Computed values

## NbPtCu₄ (#216)
hybrid DFT (HSE06) results
average volume per atom: 13.0 Å³/atom

## Au₂CdGeSe₂S₂ (#1)
DFT-PBEsol results
remark: doubtful
low-frequency dielectric constant: 11.4

## Ti4MoWAl6 (C2/m), +0.8% uniaxial strain along [010]
DFT-PBEsol results
average volume per atom: 15.4 Å³/atom

## FrRbNa₂OBr₂ (#107)
PET-MAD-S 1.6+D3(BJ) (machine-learned potential) results
Hill shear modulus: 8.03 GPa
Young's modulus (Voigt–Reuss–Hill average): 20.34 GPa
single-crystal elastic constant C11: 33.02 GPa
single-crystal elastic constant C12: 21.91 GPa
single-crystal elastic constant C13: 5.34 GPa
single-crystal elastic constant C33: 16.23 GPa

## MgCdZn₂Se₄ (#121)
hybrid DFT (HSE06) results
theoretical direct gap E_g,dir: 2.387 eV

## Zr₂VWCo₂Si₄ (#21)
r²SCAN+rVV10 results
theoretical energy gap: 0.00 eV

## Rb₂Li₂SnO₄ (#12)
MACE-MPA-0 (machine-learned potential) results
lowest zone-center optical phonon frequency (negative if imaginary): 52.02 cm^-1

## Sc₃BiSbTe (#15)
r²SCAN+SOC results
remark: doubtful: it includes the strain energy of another functional's geometry
energy relative to the composition-weighted average of Sc₃Sb₂Te and Sc₃Bi₂Te in their Immm forms: -0.420 meV atom⁻¹

## SnSi4C5 (R3m)
PET-OMat-S+D3(BJ) (machine-learned potential) results
Hill shear modulus: 156.9 GPa
Young's modulus (Voigt–Reuss–Hill average): 368.5 GPa
single-crystal elastic constant C11: 412.1 GPa
single-crystal elastic constant C12: 81.49 GPa
single-crystal elastic constant C13: 54.43 GPa
single-crystal elastic constant C33: 493.7 GPa

## RhAlCu₆ (#123)
DFT (r2SCAN) results
formation energy from the elements: -0.10 eV per atom

## bismuth oxyselenide (#139), under biaxial strain of +1% in the (100) plane
WC results
theoretical energy gap: 0.31 eV

## Be2Zn2TeSe3 (Pm)
hybrid DFT (HSE06) results
theoretical energy gap: 2.43 eV

## Be5S4Te (I-4m2)
hybrid DFT (HSE06) results
average volume per atom: 15.7 Å³/atom

## ScGa₂N₃ (#44)
DFT-PBEsol results
average volume per atom: 12.3 Å³/atom

## ZnHgS2 (Pmn21), +1.5% biaxial strain in the (001) plane
DFT-PBEsol results
average volume per atom: 23.2 Å³/atom

## NbWSSe₃ (#156), under biaxial strain of -1.6% in the (0001) plane
HSEsol results
theoretical energy gap: 0.00 eV